| Compound | Symmetry | Method | D(E) averaged from about 0.2 eV below to about 0.2 eV above E<sub>F</sub> [states/eV per atom] | Voigt–Reuss–Hill shear modulus [GPa] | Polycrystalline Young's modulus (Hill) [GPa] | VRH Poisson's ratio | Longitudinal wave speed c<sub>L</sub> in a polycrystal [km s⁻¹] | Polycrystalline transverse sound velocity [km s⁻¹] |
|---|---|---|---|---|---|---|---|---|
| TiAlV<sub>2</sub>C<sub>4</sub> | C2/m, #12 | PBEsol | 0.304 | 191.4 | 467.5 | 0.221 | 10.24 | 6.125 |